DFT results

When a single Al adatom at an A step (with a square microfacet) of Cu(111) is calculated with transition-state theory on r2SCAN+rVV10 (remark: this method missed its lab check on barriers; the prefactor is assumed, and may be tenfold off), the rate per path of descending the step by exchange (25 °C) is 8e+09 s⁻¹, the rate per path of descending the step by exchange (100 °C) is 2.6e+10 s⁻¹ and the rate per path of descending the step by exchange (250 °C) is 9.8e+10 s⁻¹.
When a single Rh adatom at an A step (with a square microfacet), with Ru in every second site of its edge, of Rh(111) is calculated with transition-state theory on PBEsol (remark: the same calculation in r2SCAN+rVV10 missed its lab check on barriers; the added element's arrangement is assumed; the prefactor is assumed, and may be tenfold off), the rate per path of descending the step by exchange (25 °C) is 130000 s⁻¹, the rate per path of descending the step by exchange (100 °C) is 3.9e+06 s⁻¹, the rate per path of descending the step by exchange (250 °C) is 1.8e+08 s⁻¹ and the rate per path of descending the step by exchange (400 °C) is 1.5e+09 s⁻¹.